hydroxylated monoclinic HfO2(-111), with 2.3 terminal OH and 2.3 bridging OH per nm², band of the Hf-O stretch of OH bonded to two Hf (mixed with the bend of OH bonded to two Hf; antisymmetric Hf-O stretch of O bonded to four Hf; the higher in wavenumber of 2 such; one mode per cell) at the reacting site after the step O-HfCl3* + H2O → O-HfCl2(OH)* + HCl (earlier: HfCl4 binds at O-H and loses Cl as HCl), 1.3 nm² cell | DFT (PBEsol) (remark: such values missed their lab check in r2SCAN+rVV10; the product may have lower forms) | harmonic wavenumber 599 cm-1
amorphous oxide with a metal composition of In:Ga:Zn = 1:3:2, O atom (bonded to 3 Ga; to 1 In and 2 Ga without the defect; 2.54 Å from the defect) at interstitial H (charge -1; as H on metal; nearest metals Ga at 1.8 Å, In at 1.9 Å, Ga at 3.1 Å, Ga at 3.3 Å and Ga at 3.3 Å) | LAK on r2SCAN geometries (remark: such values missed their lab check; a learned potential made the glass; usually not the lowest form at this charge; includes a lasting rearrangement of the glass) | quadrupole coupling C_Q of ¹⁷O 3.24 MHz
NbN (Fm-3m), under a constant hydrostatic pressure of 8 GPa, in tension along [100], other stresses relaxed, stress and strain counted from the hydrostatic state | r2SCAN meta-GGA (remark: not checked against measurements; in r2SCAN the structure is unstable, or nearly so, even before it's strained; earlier instabilities weren't tested) | ideal tensile strength (first peak of the true stress) 36.0 GPa | engineering tensile strain at the peak stress 12.5 %
the reaction SiI3N(CH3)2* → N(CH3)2* + SiI3* on Si-terminated C49-TiSi2(021) (axes a < c < b) | harmonic transition-state theory on r2SCAN+rVV10//rev-vdW-DF2 (remark: the same calculation in rev-vdW-DF2 missed its lab check on barriers; the surface itself rearranges; an adsorbate has partly split; only an estimate, as no saddle converged) | log10 of the backward rate constant in s⁻¹ (300 °C, per site at unit coverages) -10.7
amorphous oxide of Ga and Zn in the atomic ratio 2:1, O atom (bonded to 3 Ga; 2.85 Å from the defect) at interstitial H (charge +1; as a hydroxyl; nearest metals Zn at 2.3 Å, Ga at 2.4 Å, Zn at 2.5 Å, Ga at 2.7 Å and Ga at 3.2 Å) | LAK on r2SCAN geometries (remark: such values missed their lab check; a learned potential made the glass; includes a lasting rearrangement of the glass) | quadrupole coupling C_Q of ¹⁷O 5.79 MHz
hexagonal V2AlC (vanadium aluminum carbide) (P63/mmc, No. 194), migration of the O interstitial | r2SCAN meta-GGA (remark: not checked against measurements) | migration barrier for diffusion within the (001) plane (without zero-point energy) 2.15 eV | migration barrier for diffusion within the (001) plane (with zero-point energy) 2.12 eV
hexagonal Al3Ir (P63/mmc, No. 194), free-standing 0.6 nm diameter [2-1-10] nanowire, 8-atom Al6Ir2 repeat unit, axial transport at 300 K | RPBE on rescaled r2SCAN geometries (remark: not checked against measurements) | ballistic conductance (Fermi level shifted by -0.2 eV) 2.82 G₀ | ballistic conductance (Fermi level shifted by -0.1 eV) 3.08 G₀ | ballistic conductance (Fermi level shifted by +0.1 eV) 3.00 G₀ | ballistic conductance (Fermi level shifted by +0.2 eV) 3.01 G₀
a single Sn adatom at a B step (with a triangular microfacet) of Zn(0001) | transition-state theory on RPBE with r2SCAN+rVV10's prefactor (remark: the same calculation in r2SCAN+rVV10 missed its lab check on barriers; the prefactor is assumed, and may be tenfold off) | rate per path of descending the step by exchange (25 °C) 5.7e+06 s⁻¹ | rate per path of descending the step by exchange (100 °C) 6.9e+07 s⁻¹ | rate per path of descending the step by exchange (250 °C) 1.2e+09 s⁻¹ | rate per path of descending the step by exchange (400 °C) 5.7e+09 s⁻¹
monoclinic zirconium dioxide, C_O-Ti_Zr, charge +1, spin 1/2, on the O site with 3 Zr at a mean 2.09 Å, about C1 symmetry, nucleus: Zr with 7 O at 2.03 to 2.38 Å, 3.16 Å from the atom with the most spin | r2SCAN on HSE06 geometries (remark: not checked against measurements; this charge is never the stable one) | quadrupole coupling eQVzz/h of ⁹¹Zr -41.5 MHz
wurtzite GaN (P63mc), Os on Ga's site, charge +3, spin 1, about C3v symmetry, nucleus: Os with 4 N at 1.86 to 1.88 Å, part of the defect and with the most spin | HSE06 hybrid DFT (remark: transition-metal guests' couplings missed their lab check; much of the isotropic part may be the PAW potential's error; the PAW potential made test molecules' isotropic parts too large; the orbital term is left out, and may be large; the isotropic part lacks core polarization; in a test radical the isotropic part was over 25% off the all-electron value) | isotropic ¹⁸⁹Os hyperfine coupling a -230 MHz
reaction Ir(CH2CHCH2)2* + O* → Ir(CH2CHCH2)* + CH2CH(CH2)O* on the Ir(100) surface | optB88-vdW//rev-vdW-DF2 (remark: the same calculation in rev-vdW-DF2 missed its lab check; only an estimate, as no saddle converged) | activation barrier from the separately adsorbed reactants 2.99 eV
zircon (ZrSiO4), P_Si-V_O, most stable geometry for each charge state | DD-r2SCAN (remark: the spin is unsure; not checked against measurements) | transition level above valence band (0/-1) 6.38 eV | pressure coefficient of the transition level's height above the valence band (0/-1) -3 meV/GPa | pressure coefficient of the transition level's depth below the conduction band (0/-1) 30 meV/GPa
interstitial H near the interface of amorphous La2O3 on amorphous HfO2, 0.7 Å into the amorphous La2O3 from interface 1, bonded to 1 O at charge +1, bonded to 1 Hf + 2 La at charge -1, Fermi level at the VBM of amorphous La2O3, against H2 molecules | r2SCAN meta-GGA (remark: one site in one model; its depth differs with its charge; not checked against measurements) | formation energy (charge +1) -1.63 eV
Pca2₁ HfO2 with 12.5% Y on cation sites and compensating vacancies on 3.12% of O sites, dopants filling adjacent cation planes perpendicular to the b axis in turn, no external stress, supercell composition Hf28Y4O62 | r2SCAN meta-GGA (remark: not checked against measurements) | mean optical permittivity 4.57
neutral aqueous hydrolysis of WO2(OH)–OWO2OH (a cluster mimicking WO3) at the W–O bond, 1 extra explicit H2O, pure water with no added etchant, hydrolytic mechanism | r2SCAN-D4/SMD//B3LYP-D4 (remark: this method missed its lab check; the metal has fewer neighbors than in many solids, so may react far more easily than its film; the metal may hold too few waters; ωB97M-V's barriers on metals are below measured ones; forms with a further bridge, which can be much lower, were left out) | Gibbs energy barrier at 25 °C (largest rise from the reactants or any minimum reached first) 32.7 kJ/mol | log10 of the Eyring rate per bond in s⁻¹ (25 °C, in pure water) 7.1
Ti-on-Si substitutional defect at the Σ9 (221)/[1-10] symmetric tilt GB in CoSi2 (fluorite structure), solute concentration at the boundary of 1 atom/1.27 nm² | r2SCAN meta-GGA (remark: not checked against measurements; the solute relaxes over 1 Å off that site) | segregation energy from a substitutional site in bulk CoSi2 (negative if bound) (most stable site) -1.27 eV
aqueous conversion of [Ce(C7H3NO4)(H2O)6]⁺ (capped square antiprismatic, doublet, ligand bound by 2 carboxyl O and 1 ring N) to [Ce(C7H3NO4)(H2O)4]⁺ (capped trigonal prismatic, doublet, ligand bound by 2 carboxyl O and 1 ring N), balanced by liquid water; ligand, in any protonation state: dipicolinate | ωB97M-V/SMD//B3LYP-D4 with no outer waters (remark: not checked against measurements) | standard Gibbs energy change at 25 °C 13.7 kJ/mol
amorphous oxide of In and Ga in the atomic ratio 1:2, O atom (bonded to 2 In and 1 Ga; 2.06 Å from the defect) at interstitial H (charge -1; as a hydroxyl; nearest metals Ga at 2.5 Å, Ga at 2.6 Å, In at 2.9 Å, In at 3.1 Å and Ga at 3.3 Å) | HSE06 on r2SCAN geometries (remark: such values missed their lab check; a learned potential made the glass; it may ionize in a larger cell; metals trap two of the electrons, and in HSE06 such forms are almost never as stable as charge +1) | quadrupole coupling C_Q of ¹⁷O 3.91 MHz
•N≡Si2Ga dangling bond with an added F, near the interface of Si3N4 on polar-face GaN, 1.1 Å into amorphous Si3N4 from interface 1 (Ga face, (0001), of GaN) | r2SCAN meta-GGA (remark: one site in one model; a lower structure may be missing; the passivant doesn't stay bonded at the defect; the defect moves or rebonds away from this site; the same calculation in HSE06 missed its lab check) | transition level above valence band of GaN (-1/-2) 1.18 eV
Ti at the coincidence interface of Ru(0001) with two sheets of graphene, one solute atom per 0.82 nm², matched at 13:16 surface cells, rotated by 13.9°, graphene strained by -1% and -1% | r2SCAN+rVV10 (remark: not checked against measurements; an idealized interface, with no sites tried inside the graphene) | free-surface segregation energy from a substitutional site in bulk Ru (negative if bound) (solute on the graphene fracture surface) 4.49 eV
the aqueous cleavage of the Mo-O bond of MoO2(OH)-OMoO2OH (a cluster model of MoO3) by water, 1 further explicit water, in pure water, hydrolysis | r2SCAN-D4/SMD//B3LYP-D4 (remark: this method missed its lab check; the metal has fewer neighbors than in many solids, so may react far more easily than its film; the metal may hold too few waters; ωB97M-V's barriers on metals are below measured ones; forms with a further bridge, which can be much lower, were left out) | Gibbs energy barrier at 25 °C (largest rise from the reactants or any minimum reached first) 24.3 kJ/mol | log10 of the Eyring rate per bond in s⁻¹ (25 °C, in pure water) 8.5
acetic acid adsorbed on amorphous Si3N4 with 4.3 F and 4.3 NH per nm², associative (non-dissociative) adsorption at 0.86 nm⁻² | HSE06-D3//r2SCAN+rVV10 (remark: not checked against measurements; one small patch, and a learned potential made the glass; the surface is metastable, as it has a lower form; at best metastable, as a reacted form is lower in r2SCAN+rVV10) | adsorption energy (negative if bound) -0.79 eV
wurtzite aluminum nitride, Ga_Al-Zn_Al, Q = 0, S = 1/2, point group ~Cs | HSE06 hybrid DFT | net spin on all the Al atoms 0.00 electrons | net spin on all the Ga atoms 0.00 electrons | net spin on all the N atoms 0.95 electrons | net spin on all the Zn atoms 0.05 electrons
2H-MoTe2 (P63/mmc) substitutionally doped with antimony to 2.6×10²⁰ cm⁻³ (1% of the tellurium sites), bulk layered material, ordered neutral dopants, lattice constants fixed at pristine r2SCAN+rVV10 values, SOC neglected | TASK on r2SCAN+rVV10 geometries (remark: not checked against measurements) | computed band gap of the undoped host 1.086 eV